First-principles data

[r²SCAN-D4/SMD//B3LYP-D4 with no outer waters] [Ni(C3H4N2)(H2O)5]²⁺ + C3H4N2 ⇌ [Ni(C3H4N2)2(H2O)4]²⁺ + H2O in water, ligand, in any protonation state: pyrazole (remark: the same calculation in ωB97M-V/SMD missed its lab check; the method's mean absolute error on like measurements is 8.8 log units): log₁₀ K_bind (25 °C) = 2.7
[LC-ωPBE-D3(BJ)/SMD//B3LYP-D4 with no outer waters] aqueous equilibrium [Ga(H2O)6]³⁺ + C10H12N2O8⁴⁻ ⇌ [Ga(C10H12N2O8)]⁻ + 6 H2O, ligand, in any protonation state: ethylenediaminetetraacetate (remark: the same calculation in ωB97M-V/SMD missed its lab check; the method's mean absolute error on like measurements is 8.8 log units): log₁₀ K_bind (25 °C) = 75.5
[ωB97M-V/C-PCM//B3LYP-D4 with no outer waters] [In(H2O)6]3+ + Br- = [InBr(H2O)5]2+ + H2O (aqueous) (remark: the same calculation in ωB97M-V/SMD missed its lab check): log₁₀ K_bind (25 °C) = 13.2
[r²SCAN-D4/SMD//B3LYP-D4 with 12 explicit outer waters] complex formation in water (S2O3²⁻ + [In(H2O)6]³⁺ ⇌ [In(S2O3)(H2O)5]⁺ + H2O), ligand, in any protonation state: thiosulfate (remark: the same calculation in ωB97M-V/SMD missed its lab check; the method's mean absolute error on like measurements is 1.9 log units; a structure keeps a stray imaginary mode): log₁₀ K_bind (25 °C) = 5.4
[r²SCAN-D4/SMD//B3LYP-D4 with no outer waters] complexation equilibrium [Cu(H2O)6]²⁺ + CO3²⁻ ⇌ [Cu(CO3)(H2O)4] + 2 H2O in water, ligand, in any protonation state: carbonate (remark: the same calculation in ωB97M-V/SMD missed its lab check; the method's mean absolute error on like measurements is 8.8 log units): log₁₀ K_bind (25 °C) = 26.5
[PBE0-D3(BJ)/SMD//B3LYP-D4 with no outer waters] complexation equilibrium [Co(H2O)6]²⁺ + C2H6O7P2²⁻ ⇌ [Co(C2H6O7P2)(H2O)4] + 2 H2O in water, ligand, in any protonation state: 1-hydroxyethane-1,1-diphosphonate (remark: the same calculation in ωB97M-V/SMD missed its lab check; the method's mean absolute error on like measurements is 8.8 log units): log₁₀ K_bind (25 °C) = 14.7
[LC-ωPBE-D3(BJ)/SMD//B3LYP-D4 with no outer waters] binding of the HO2⁻ anion to [Cu(H2O)6]²⁺ yielding [Cu(HO2)(H2O)4]⁺ + 2 H2O in water, ligand, in any protonation state: peroxide (remark: the same calculation in ωB97M-V/SMD missed its lab check; the method's mean absolute error on like measurements is 8.8 log units): log₁₀ K_bind (25 °C) = 18.0
[ωB97M-V/SMD//B3LYP-D4 with no outer waters] aqueous equilibrium [In(SO4)(H2O)5]⁺ + SO4²⁻ ⇌ [In(SO4)2(H2O)4]⁻ + H2O, ligand, in any protonation state: sulfate (remark: this method missed its lab check; the method's mean absolute error on like measurements is 8.1 log units): log₁₀ K_bind (25 °C) = 12.7, standard Gibbs energy of reaction (ΔrG°) at 25 °C = -72.6 kJ mol⁻¹
[ωB97M-V/SMD//B3LYP-D4 with no outer waters] the aqueous equilibrium [Ni(C2H3O2)(H2O)5]⁺ + C2H3O2⁻ ⇌ [Ni(C2H3O2)2(H2O)3] + 2 H2O, ligand, in any protonation state: acetate (remark: this method missed its lab check; the method's mean absolute error on like measurements is 8.1 log units): log₁₀ K_bind (25 °C) = 6.0, standard Gibbs energy of reaction (ΔrG°) at 25 °C = -34.1 kJ mol⁻¹
[PBE0-D3(BJ)/SMD//B3LYP-D4 with no outer waters] ligand exchange reaction [In(H2O)6]³⁺ + CH3S⁻ → [In(CH3S)(H2O)5]²⁺ + H2O in water, ligand, in any protonation state: methanethiolate (remark: the same calculation in ωB97M-V/SMD missed its lab check; the method's mean absolute error on like measurements is 8.8 log units): log₁₀ K_bind (25 °C) = 27.0
[PBE0-D3(BJ)/SMD//B3LYP-D4 with 12 explicit outer waters] aqueous equilibrium [LaCl(H2O)7]²⁺ + Cl⁻ ⇌ [LaCl2(H2O)7]⁺ (remark: the same calculation in ωB97M-V/SMD missed its lab check; the method's mean absolute error on like measurements is 2.2 log units; a species may have a lower form; a species often fell apart among outer waters): log₁₀ K_bind (25 °C) = -4.8
[LC-ωPBE-D3(BJ)/SMD//B3LYP-D4 with no outer waters] aqueous-phase complexation of [MoCl5(H2O)]⁻ with Cl⁻ yielding [MoCl6]²⁻ and H2O (remark: the same calculation in ωB97M-V/SMD missed its lab check; the method's mean absolute error on like measurements is 8.8 log units; a species may have a lower form): log₁₀ K_bind (25 °C) = 5.1
[ωB97M-V/SMD//B3LYP-D4 with 12 explicit outer waters] the aqueous equilibrium [Pt(H2O)4]²⁺ + C2H3O2⁻ ⇌ [Pt(C2H3O2)(H2O)3]⁺ + H2O, ligand, in any protonation state: acetate (remark: this method missed its lab check; the method's mean absolute error on like measurements is 1.8 log units): log₁₀ K_bind (25 °C) = 4.2, standard Gibbs energy of reaction (ΔrG°) at 25 °C = -24.0 kJ mol⁻¹
[LC-ωPBE-D3(BJ)/SMD//B3LYP-D4 with no outer waters] complex formation step NH3 + [Ir(NH3)4(H2O)2]³⁺ ⇌ [Ir(NH3)5(H2O)]³⁺ + H2O in aqueous medium (remark: the same calculation in ωB97M-V/SMD missed its lab check; the method's mean absolute error on like measurements is 8.8 log units): log₁₀ K_bind (25 °C) = 12.7
[PBE0-D3(BJ)/SMD//B3LYP-D4 with 12 explicit outer waters] the aqueous equilibrium [Ca(H2O)8]²⁺ + C2H4O7P2⁴⁻ ⇌ [Ca(C2H4O7P2)(H2O)4]²⁻ + 4 H2O, ligand, in any protonation state: 1-hydroxyethane-1,1-diphosphonate (remark: the same calculation in ωB97M-V/SMD missed its lab check; the method's mean absolute error on like measurements is 2.2 log units): log₁₀ K_bind (25 °C) = 13.5
[ωB97M-V/C-PCM//B3LYP-D4 with no outer waters] ligand exchange reaction [Ga(H2O)6]³⁺ + H2PO4⁻ → [Ga(H2PO4)(H2O)5]²⁺ + H2O in water, ligand, in any protonation state: phosphate (remark: the same calculation in ωB97M-V/SMD missed its lab check): log₁₀ K_bind (25 °C) = 19.2
[ωB97M-V/C-PCM//B3LYP-D4 with no outer waters] the aqueous equilibrium [HfF(H2O)7]³⁺ + F⁻ ⇌ [HfF2(H2O)6]²⁺ + H2O (remark: the same calculation in ωB97M-V/SMD missed its lab check): log₁₀ K_bind (25 °C) = 34.0
[LC-ωPBE-D3(BJ)/SMD//B3LYP-D4 with no outer waters] solution equilibrium [Bi(H2O)8]^3+ + CH2N5^- <=> [Bi(CH3N5)(OH)(H2O)5]^2+ + 2 H2O with water as the solvent, ligand, in any protonation state: 5-aminotetrazolate (remark: the same calculation in ωB97M-V/SMD missed its lab check; the method's mean absolute error on like measurements is 8.8 log units): log₁₀ K_bind (25 °C) = 12.3
[r²SCAN-D4/SMD//B3LYP-D4 with no outer waters] inner-sphere complexation of [Cu(H2O)6]²⁺ with F⁻ in water to give [CuF(H2O)5]⁺ and H2O (remark: the same calculation in ωB97M-V/SMD missed its lab check; the method's mean absolute error on like measurements is 8.8 log units): log₁₀ K_bind (25 °C) = 17.6
[ωB97M-V/SMD//B3LYP-D4 with 12 explicit outer waters plus a DLPNO-CCSD(T) correction found without them] [HfCl4(H2O)2] + Cl⁻ = [HfCl5(H2O)]⁻ + H2O in water (remark: the same calculation in ωB97M-V/SMD missed its lab check; the method's mean absolute error on like measurements is 2.3 log units): log₁₀ K_bind (25 °C) = -3.2
[ωB97M-V/C-PCM//B3LYP-D4 with no outer waters] the aqueous equilibrium [RuF4(H2O)2] + F⁻ ⇌ [RuF5(H2O)]⁻ + H2O (remark: the same calculation in ωB97M-V/SMD missed its lab check): log₁₀ K_bind (25 °C) = 18.9
[PBE0-D3(BJ)/SMD//B3LYP-D4 with no outer waters] aqueous equilibrium [AsCl3] + Cl⁻ ⇌ [AsCl4]⁻ (remark: the same calculation in ωB97M-V/SMD missed its lab check; the method's mean absolute error on like measurements is 8.8 log units): log₁₀ K_bind (25 °C) = 3.1
[ωB97M-V/SMD//B3LYP-D4 with no outer waters] the aqueous equilibrium [NiCl3(H2O)3]⁻ + Cl⁻ ⇌ [NiCl4(H2O)2]²⁻ + H2O (remark: this method missed its lab check; the method's mean absolute error on like measurements is 8.1 log units; a species may have a lower form): log₁₀ K_bind (25 °C) = -0.9, standard Gibbs energy of reaction (ΔrG°) at 25 °C = 5.0 kJ mol⁻¹
[ωB97M-V/SMD//B3LYP-D4 with 12 explicit outer waters plus a DLPNO-CCSD(T) correction found without them] binding of the H3SiO4⁻ anion to [Cd(H2O)7]²⁺ yielding [Cd(H3SiO4)(H2O)5]⁺ + 2 H2O in water, ligand, in any protonation state: silicate (remark: the same calculation in ωB97M-V/SMD missed its lab check; the method's mean absolute error on like measurements is 2.3 log units): log₁₀ K_bind (25 °C) = 4.5
[ωB97M-V/SMD//B3LYP-D4 with no outer waters] the aqueous equilibrium [Al(H2O)6]³⁺ + C5H7O2⁻ ⇌ [Al(C5H7O2)(H2O)4]²⁺ + 2 H2O, ligand, in any protonation state: acetylacetonate (remark: this method missed its lab check; the method's mean absolute error on like measurements is 8.1 log units): log₁₀ K_bind (25 °C) = 24.6, standard Gibbs energy of reaction (ΔrG°) at 25 °C = -140.4 kJ mol⁻¹
[ωB97M-V/C-PCM//B3LYP-D4 with no outer waters] the aqueous equilibrium [Sn(H2O)5]²⁺ + NO3⁻ ⇌ [Sn(NO3)(H2O)3]⁺ + 2 H2O, ligand, in any protonation state: nitrate (remark: the same calculation in ωB97M-V/SMD missed its lab check): log₁₀ K_bind (25 °C) = 5.9
[PBE0-D3(BJ)/SMD//B3LYP-D4 with 12 explicit outer waters] the aqueous equilibrium [Ni(H2O)6]²⁺ + C6H4NO2⁻ ⇌ [Ni(C6H4NO2)(H2O)4]⁺ + 2 H2O, ligand, in any protonation state: picolinate (remark: the same calculation in ωB97M-V/SMD missed its lab check; the method's mean absolute error on like measurements is 2.2 log units): log₁₀ K_bind (25 °C) = 10.8
[r²SCAN-D4/SMD//B3LYP-D4 with 12 explicit outer waters] complex formation step NH3 + [Bi(H2O)8]³⁺ ⇌ [Bi(NH3)(H2O)7]³⁺ + H2O in aqueous medium (remark: the same calculation in ωB97M-V/SMD missed its lab check; the method's mean absolute error on like measurements is 1.9 log units): log₁₀ K_bind (25 °C) = 5.4
[ωB97M-V/C-PCM//B3LYP-D4 with no outer waters] complexation equilibrium [Fe(H2O)6]²⁺ + C4H4O6²⁻ ⇌ [Fe(C4H4O6)(H2O)3] + 3 H2O in water, ligand, in any protonation state: L-tartrate (remark: the same calculation in ωB97M-V/SMD missed its lab check): log₁₀ K_bind (25 °C) = 15.1
[PBE0-D3(BJ)/SMD//B3LYP-D4 with no outer waters] [Mn(H2O)6]²⁺ + C3H4N2 ⇌ [Mn(C3H4N2)(H2O)5]²⁺ + H2O in water, ligand, in any protonation state: imidazole (remark: the same calculation in ωB97M-V/SMD missed its lab check; the method's mean absolute error on like measurements is 8.8 log units): log₁₀ K_bind (25 °C) = 2.4
[ωB97M-V/C-PCM//B3LYP-D4 with no outer waters] ligand substitution in water (C3H2O4²⁻ + [Fe(H2O)6]³⁺ ⇌ [Fe(C3H2O4)(H2O)4]⁺ + 2 H2O), ligand, in any protonation state: malonate (remark: the same calculation in ωB97M-V/SMD missed its lab check): log₁₀ K_bind (25 °C) = 42.1
[r²SCAN-D4/SMD//B3LYP-D4 with no outer waters] complex formation in water (SO4²⁻ + [Cr(H2O)6]³⁺ ⇌ [Cr(SO4)(H2O)5]⁺ + H2O), ligand, in any protonation state: sulfate (remark: the same calculation in ωB97M-V/SMD missed its lab check; the method's mean absolute error on like measurements is 8.8 log units): log₁₀ K_bind (25 °C) = 21.2